Compound  Space group  experimental value  Theory  Remark  Enthalpy of formation [eV per atom]
Al4Se3  R-3m, #166  -  SCAN  doubtful: it includes the strain energy of another functional's geometry  -0.32
HfVN2  P-6m2  -  SCAN  doubtful: it includes the strain energy of another functional's geometry  -1.45
BaPbSn2O6  Amm2, #38  -  PBE  doubtful: it includes the strain energy of another functional's geometry  -1.69
Ti2HfCN2  I4/mmm, #139  -  PBE  -  -1.44
ScGeSbTe4  I-4m2  -  rev-vdW-DF2  doubtful: it includes the strain energy of another functional's geometry  -0.36
Hg2AsBr  R-3m, #166  -  PBE  -  -0.06
HfNbN2  P-6m2  -  r²SCAN  -  -1.54
ordered SnS0.5Se1.5  P3m1, #156  -  LDA  doubtful: it includes the strain energy of another functional's geometry  -0.40
Sr2MgMn2F10  C2/m  -  PBE+U  -  -3.58
cubic lanthanum aluminum oxide  -  LaAlO3 (perovskite, R-3c): formation enthalpy = -1801.6 kJ/mol (298 K)  PBEsol  -  -3.41
alpha-trisilicon tetranitride  P31c, #159  formation enthalpy = -828.9 kJ/mol (α)  PBE+D3  doubtful: it includes the strain energy of another functional's geometry  -1.26
HfVO4  P-4m2, #115  -  revTPSS  doubtful: it includes the strain energy of another functional's geometry  -2.76
Sc2TaSbN4  P-6m2  -  PBEsol  doubtful: it includes the strain energy of another functional's geometry  -1.41
gold dioxide (AuO2)  Fd-3m, #227  -  WC  -  0.25
MgNiTe4  P21/c, #14  -  SevenNet-0 (machine-learned potential)  -  -0.36
CdHgAsBr  R3m, #160  -  PBEsol  doubtful: it includes the strain energy of another functional's geometry  -0.22